Calculated properties

[r2SCAN] Ti2N2S [P63/mmc, no. 194]: permittivity at 633 nm (ε1) = 19, permittivity at 633 nm (ε2) = 7.7